First-principles data

[DFT-r2SCAN] monoclinic zirconia (P21/c), B_Zr defect, -1 charge state, B relaxes to an interstitial-like position next to the vacated site: distance from B to Zr (the nearest Zr among the neighbors of B and of its starting site) = 2.57 Å, stretching force constant between B and Zr (the nearest Zr among the neighbors of B and of its starting site) = 7.4 eV/Å², distance from B to O (the 4th nearest O among the neighbors of B and of its starting site) = 3.14 Å, stretching force constant between B and O (the 4th nearest O among the neighbors of B and of its starting site) = -0.9 eV/Å², distance from B to O (the 5th nearest O among the neighbors of B and of its starting site) = 3.27 Å, stretching force constant between B and O (the 5th nearest O among the neighbors of B and of its starting site) = -0.8 eV/Å²